First-principles data

## gaseous RuO2H2, name: dihydridodioxoruthenium
CCSD(T)//ωB97X-D3(BJ) results
remark: not checked against measurements
vertical ionization energy: 10.99 eV
adiabatic ionization energy (the cation is rearranged): 10.13 eV
vertical electron affinity: 1.28 eV
adiabatic electron affinity: 1.90 eV
anion vertical detachment energy: 2.03 eV

## gaseous Sn(acac), name: (acetylacetonato)tin
CCSD(T)//ωB97X-D3(BJ) results
remark: not checked against measurements
vertical ionization energy: 5.81 eV
adiabatic ionization energy: 5.61 eV
vertical electron affinity: 0.07 eV

## gaseous WO(OMe), name: methoxooxotungsten
B2GP-PLYP-D3(BJ)//ωB97X-D3(BJ) results
remark: not checked against measurements
vertical ionization energy: 8.37 eV
vertical electron affinity: 1.31 eV

## gaseous Pd(OAc), name: (acetato)palladium
CCSD(T)//ωB97X-D3(BJ) results
remark: not checked against measurements; lacks the spin-orbit correction
vertical ionization energy: 9.03 eV
vertical electron affinity: 0.90 eV

## gaseous Mo(C4H6)(CO)2, name: (butadiene)dicarbonylmolybdenum
r2SCAN-D4//ωB97X-D3(BJ) results
remark: not checked against measurements
vertical ionization energy: 7.36 eV
vertical electron affinity: 1.22 eV
adiabatic electron affinity: 1.52 eV
anion vertical detachment energy: 1.84 eV

## gaseous SiH(OEt)2, name: diethoxohydridosilicon
ωB97M-V//ωB97X-D3(BJ) results
remark: not checked against measurements
vertical ionization energy: 7.41 eV
adiabatic ionization energy: 6.04 eV
vertical electron affinity: 0.47 eV
adiabatic electron affinity: 1.41 eV
anion vertical detachment energy: 2.11 eV

## gaseous SiF3(SMe), name: trifluoro(methanethiolato)silane
CCSD(T)//ωB97X-D3(BJ) results
remark: not checked against measurements
vertical ionization energy: 10.32 eV
adiabatic ionization energy: 9.83 eV
adiabatic electron affinity (the anion is in loosely held pieces): 0.74 eV
anion vertical detachment energy (the anion is in loosely held pieces): 4.39 eV

## gaseous 4-NCC6H4NH2, name: 4-aminobenzonitrile
ωB97M-V//ωB97X-D3(BJ) results
vertical ionization energy: 8.38 eV
adiabatic ionization energy: 8.12 eV

## gaseous Rh(CO)2(NO), name: dicarbonyl(nitrosyl)rhodium
ωB97M-V//ωB97X-D3(BJ) results
remark: not checked against measurements
vertical ionization energy: 8.60 eV
vertical electron affinity: 1.56 eV
adiabatic electron affinity: 1.85 eV
anion vertical detachment energy: 2.16 eV

## gaseous AsCl2(NEtMe), name: dichloro(ethylmethylamino)arsine
B2GP-PLYP-D3(BJ)//ωB97X-D3(BJ) results
remark: not checked against measurements
vertical ionization energy: 9.06 eV
adiabatic electron affinity: 1.29 eV
anion vertical detachment energy: 3.03 eV

## gaseous IrO2, name: iridium dioxide
r2SCAN-D4//ωB97X-D3(BJ) results
remark: not checked against measurements
vertical ionization energy: 11.02 eV
adiabatic ionization energy: 10.39 eV
vertical electron affinity: 3.44 eV
adiabatic electron affinity: 3.51 eV
anion vertical detachment energy: 3.54 eV

## gaseous CF3, name: trifluoromethyl radical
ωB97M-V//ωB97X-D3(BJ) results
remark: not checked against measurements
vertical ionization energy: 10.96 eV
vertical electron affinity: 0.56 eV
anion vertical detachment energy: 3.05 eV

## gaseous SnF4(SMe2), name: (dimethyl sulfide)tetrafluorotin
ωB97M-V//ωB97X-D3(BJ) results
remark: not checked against measurements
vertical ionization energy: 10.88 eV
adiabatic ionization energy (the cation is in loosely held pieces): 9.28 eV
vertical electron affinity: 0.40 eV
adiabatic electron affinity: 1.81 eV
anion vertical detachment energy: 3.20 eV

## gaseous Cr(PF3)2, name: bis(trifluorophosphine)chromium
B2GP-PLYP-D3(BJ)//ωB97X-D3(BJ) results
remark: not checked against measurements; spin-contaminated
vertical ionization energy: 6.67 eV
adiabatic ionization energy: 5.26 eV
vertical electron affinity: 1.25 eV
adiabatic electron affinity: 1.42 eV
anion vertical detachment energy: 1.63 eV

## gaseous SnH3(OSiMe3), name: trihydrido(trimethylsiloxo)tin
r2SCAN-D4//ωB97X-D3(BJ) results
remark: not checked against measurements
vertical ionization energy: 9.18 eV
adiabatic ionization energy: 8.59 eV
adiabatic electron affinity: 0.30 eV
anion vertical detachment energy: 1.97 eV

## gaseous NbI3, name: niobium triiodide
CCSD(T)//ωB97X-D3(BJ) results
remark: not checked against measurements
vertical ionization energy: 7.30 eV
adiabatic ionization energy: 7.33 eV
adiabatic electron affinity: 2.52 eV

## gaseous Te(NHMe)2, name: bis(methylamido)tellurium
r2SCAN-D4//ωB97X-D3(BJ) results
remark: not checked against measurements
vertical ionization energy: 7.92 eV
adiabatic ionization energy: 7.17 eV
adiabatic electron affinity: 0.49 eV
anion vertical detachment energy: 1.45 eV

## gaseous GaMe2(hfac), name: (hexafluoroacetylacetonato)dimethylgallium
r2SCAN-D4//ωB97X-D3(BJ) results
remark: not checked against measurements
vertical ionization energy: 9.09 eV
adiabatic ionization energy: 8.75 eV
vertical electron affinity: 1.38 eV
adiabatic electron affinity: 2.04 eV
anion vertical detachment energy: 2.44 eV

## gaseous SnCl3(OEt), name: trichloro(ethoxo)tin
ωB97M-V//ωB97X-D3(BJ) results
remark: not checked against measurements
vertical ionization energy: 10.64 eV
vertical electron affinity: 0.80 eV
adiabatic electron affinity: 2.21 eV
anion vertical detachment energy: 3.52 eV

## gaseous As(tBu)Cl2, name: (tert-butyl)dichloroarsine
CCSD(T)//ωB97X-D3(BJ) results
vertical ionization energy: 9.40 eV

## gaseous MoSF4, name: tetrafluorosulfidomolybdenum
ωB97M-V//ωB97X-D3(BJ) results
remark: not checked against measurements
vertical ionization energy: 11.94 eV
vertical electron affinity: 2.83 eV
adiabatic electron affinity: 3.34 eV
anion vertical detachment energy: 3.73 eV

## gaseous MoF2Cl2, name: dichlorodifluoromolybdenum
B2GP-PLYP-D3(BJ)//ωB97X-D3(BJ) results
remark: not checked against measurements
vertical ionization energy: 9.17 eV
adiabatic ionization energy: 8.94 eV
vertical electron affinity: 1.43 eV
adiabatic electron affinity: 2.53 eV
anion vertical detachment energy: 3.61 eV

## gaseous ZnEt, name: ethylzinc
B2GP-PLYP-D3(BJ)//ωB97X-D3(BJ) results
remark: not checked against measurements
vertical ionization energy: 7.02 eV
adiabatic ionization energy: 6.93 eV
vertical electron affinity: 0.64 eV
adiabatic electron affinity: 0.72 eV
anion vertical detachment energy: 0.76 eV

## gaseous Zn(vinyl)2, name: divinylzinc
CCSD(T)//ωB97X-D3(BJ) results
remark: not checked against measurements
vertical ionization energy: 9.59 eV
adiabatic ionization energy: 9.13 eV

## gaseous Rh(NH2)2, name: diamidorhodium
B2GP-PLYP-D3(BJ)//ωB97X-D3(BJ) results
remark: not checked against measurements; an electronic state is unsure
vertical ionization energy: 8.47 eV

## gaseous InCl2(NH3), name: amminedichloroindium
CCSD(T)//ωB97X-D3(BJ) results
remark: not checked against measurements
vertical ionization energy: 8.11 eV
adiabatic ionization energy: 6.98 eV
vertical electron affinity: 1.95 eV
adiabatic electron affinity: 2.74 eV
anion vertical detachment energy: 3.58 eV

## gaseous Ga(OMe)2, name: dimethoxogallium
B2GP-PLYP-D3(BJ)//ωB97X-D3(BJ) results
remark: not checked against measurements
vertical ionization energy: 8.21 eV
adiabatic ionization energy: 7.31 eV
vertical electron affinity: 1.55 eV
adiabatic electron affinity: 2.14 eV
anion vertical detachment energy: 2.60 eV

## gaseous BF2Br, name: bromodifluoroborane
ωB97M-V//ωB97X-D3(BJ) results
vertical ionization energy: 11.68 eV
adiabatic ionization energy: 11.34 eV

## gaseous Nb(NH2)4, name: tetraamidoniobium
CCSD(T)//ωB97X-D3(BJ) results
remark: not checked against measurements
vertical ionization energy: 6.28 eV
adiabatic ionization energy: 5.64 eV

## gaseous Cu(PMe3), name: (trimethylphosphine)copper
CCSD(T)//ωB97X-D3(BJ) results
remark: not checked against measurements
vertical ionization energy: 5.21 eV
adiabatic ionization energy: 5.12 eV
adiabatic electron affinity (the anion is in loosely held pieces): 0.61 eV
anion vertical detachment energy (the anion is in loosely held pieces): 1.46 eV

## gaseous CaCl, name: calcium monochloride
CCSD(T)//ωB97X-D3(BJ) results
remark: not checked against measurements
vertical ionization energy: 6.06 eV
adiabatic ionization energy: 6.01 eV
vertical electron affinity: 1.23 eV
adiabatic electron affinity: 1.30 eV
anion vertical detachment energy: 1.32 eV

## gaseous GeCl2(NH3), name: amminedichlorogermanium
B2GP-PLYP-D3(BJ)//ωB97X-D3(BJ) results
remark: not checked against measurements
vertical ionization energy: 9.24 eV
adiabatic ionization energy: 8.61 eV
adiabatic electron affinity (the anion is in loosely held pieces): 0.82 eV
anion vertical detachment energy (the anion is in loosely held pieces): 1.88 eV